Task: estimate the ωB97X-D3(BJ) result for gaseous PtBr(CO)2 (name: bromodicarbonylplatinum).
Answer: Pt–Br distance 2.392 Å, minimum Pt–C distance between central atom and ligand 1.911 Å, longest Pt(center)–C(ligand) distance 1.937 Å, smallest ∠(Br–Pt–C) 107 deg, ∠(Br–Pt–C)_max 153 deg and bond angle ∠(C–Pt–C) 100 deg

Task: estimate the ωB97X-D3(BJ) result for gaseous PtBr2⁻ (doublet, anion of: platinum dibromide).
Answer: distance from central Pt to ligand Br 2.386 Å and bond angle ∠(Br–Pt–Br) 180 deg